When an In atom (bonded to 5 O; 2.70 Å from the defect) at interstitial H (charge +1; as a hydroxyl; nearest metals In at 2.6 Å, In at 2.7 Å, In at 2.7 Å, Zn at 2.8 Å and In at 2.9 Å) in a-InZnO (In:Zn = 2:1) is calculated with LAK on r2SCAN geometries (remark: such values missed their lab check, which had only other elements; a learned potential made the glass; includes a lasting rearrangement of the glass), the C_Q (e²qQ/h) of ¹¹⁵In is -174 MHz.
We ran r2SCAN on r2SCAN+rVV10 geometries on 2H-WSe2 (P63/mmc) with Sb on 2.08% of the Se sites (6.7×10²⁰ cm⁻³) (bulk layered crystal, periodic array of neutral dopants, at the undoped r2SCAN+rVV10 lattice, no spin-orbit coupling) (remark: the same calculation in HSE06 missed its lab check) and found that its calculated ΔEg (undoped host, same hole density, jellium background) is 0.008 eV.
We ran HSE06 on N on C's site with added H near the interface of nitrided SiO2 on the polar faces of 4H-SiC (3.8 Å inside 4H-SiC at interface 1 with nitrided SiO2 (Si face, (0001))) (remark: one site in one model; its depth differs with its charge; not checked against measurements) and found that its Eb(H) at constant q = +1 (vs. free H atom, Eb > 0 means bound) is -0.33 eV and its H binding energy EB w.r.t. the free atom in the p-type limit (EF at the VBM of 4H-SiC, positive means bound) is 1.82 eV.
We ran HSE06 on r2SCAN geometries on a Zn atom (bonded to 4 O; 3.47 Å from the defect) at an O vacancy (charge 0; the missing O was bonded to 2 Ga and 1 Zn; nearest metals Zn at 1.5 Å, Ga at 1.6 Å, Ga at 2.5 Å, Zn at 3.0 Å and Ga at 3.3 Å) in a-GaZnO (Ga:Zn = 1:1) (remark: such values missed their lab check; a learned potential made the glass) and found that its C_Q(⁶⁷Zn) is 10.6 MHz.
When the reaction Ti-O + CH3OH → Ti-OCH3 + H-O of one molecule with one Ti-O bond in amorphous phase of TiO2 (attack on the Ti of an TiO5 unit at one 2.08 Å bond chosen for a low saddle point, leaving O shared by 2 Ti with a bridging angle of 143°) is calculated with transition-state theory on r2SCAN+rVV10 (remark: not checked against measurements; a learned potential made the glass; other bonds change too; the attacked bond doesn't fully break; no tunnelling or back reaction), the log₁₀ A (pre-exponential factor A in s⁻¹, with zero-point correction, 25 °C) is 14.9, the log₁₀ A (pre-exponential factor A in s⁻¹, with zero-point correction, 400 °C) is 13.7 and the log₁₀ A (pre-exponential factor A in s⁻¹, with zero-point correction, 900 °C) is 13.3.
We ran r2SCAN on Pt at the coincidence interface of Mo(110) with Ti-terminated TiN(111) (one solute atom per 0.98 nm², matched at 14:13 surface cells, rotated by 0.8°, TiN strained by 0.2% and -2.7%) (remark: not checked against measurements; an idealized interface, with no sites tried inside the TiN) and found that its E_seg,FS (solute, bulk Mo substitutional site to Mo fracture surface, negative if bound) is -1.29 eV.
We ran r2SCAN + T-matrix and Boltzmann transport on a Cl atom occupying a Sb lattice site (ClSb) in cubic AlSb (charge state 0, off-center Cl resembling a vacancy-interstitial pair, defect density 1e20 cm⁻³, RTA at 300 K) (remark: this method missed its lab check) and found that its ν at 50% cumulative κL is 0.92 THz and its MFP at the 50% point of the phonon thermal conductivity accumulation function is 400 nm.
When the reaction Cl(g) → Cl(surface) on Cl-covered Pd(100) at a coverage of 19.8 Cl atoms/nm², starting from the clean surface (periodic surface cell, 1.21 nm² in area) is calculated with RPBE//r2SCAN+rVV10 (remark: r2SCAN+rVV10 missed its lab check; a rebuilt layer, which a real surface needn't reach; its electronic state is in doubt; r2SCAN+rVV10's magnetism here may be an artefact), the avg. reaction energy, zero to current coverage is -2.01 eV.
We ran r2SCAN on an O atom (bonded to 2 Ga and 1 Zn; to 3 Ga and 1 Zn without the defect; 2.59 Å from the defect) at an O vacancy holding two H (charge +2; as one H on metal and a hydroxyl; the missing O was bonded to 2 Ga and 1 Zn; nearest metals Ga at 1.7 Å, Zn at 2.0 Å, Ga at 2.5 Å, Zn at 2.9 Å and Ga at 3.1 Å) in a-GaZnO (Ga:Zn = 2:1) (remark: such values missed their lab check; a learned potential made the glass; includes a lasting rearrangement of the glass) and found that its electric quadrupole coupling constant C_Q of the O-17 nucleus is 5.29 MHz and its quadrupole asymmetry parameter η is 0.29.
When an H atom (neighbours Ga at 1.76 Å (which has 5 O), In at 2.02 Å (5 O); nearest O at 2.46 and 2.56 Å) at an O vacancy with one H 3.6 Å away (charge -1; as H on metal; the missing O was bonded to 2 In and 1 Ga; the metals nearest to the vacant site are Zn at 1.5 Å, In at 1.9 Å, Zn at 2.1 Å, Zn at 2.6 Å and Ga at 3.0 Å) in InGaZnO4 (amorphous, quench rate = 270 K/ps) is calculated with r2SCAN (remark: such values missed their lab check, which had only other elements; a learned potential made the glass; metals trap two of the electrons, and in HSE06 such forms are almost never as stable as charge +1; includes a lasting rearrangement of the glass), the ²H quadrupolar coupling constant (C_Q) is 0.060 MHz and the quadrupole asymmetry parameter η is 0.03.
When hexagonal WSe2 (2H, P63/mmc) with 6.25% O occupancy of the Se site (2.0×10²¹ O atoms/cm³) (bulk layered host at its undoped r2SCAN+rVV10 lattice constants, regularly spaced neutral dopants, without spin-orbit effects) is calculated with HSE06 on r2SCAN+rVV10 geometries (remark: this method missed its lab check; other states lie between the host-like edges), the calculated doping-induced band gap change between the host-like band edges is -0.017 eV.
We ran HSE06 on Mo on In's site next to interstitial F in bixbyite In2O3 (Ia-3) (charge +1, spin 1/2, on the In site with 6 O at a mean 2.19 Å, about C1 symmetry, nucleus: O with 1 Mo at 1.94 Å and 3 In at 2.27 to 2.31 Å, 1.94 Å from the atom with the most spin) and found that its ¹⁷O principal hyperfine coupling constant (smallest in magnitude) is 5.24 MHz, its principal component of A(¹⁷O) with the second-largest magnitude is 7.96 MHz, its ¹⁷O principal hyperfine coupling constant (largest in magnitude) is -16.6 MHz and its core contribution to the ¹⁷O Fermi contact term is 3.60 MHz.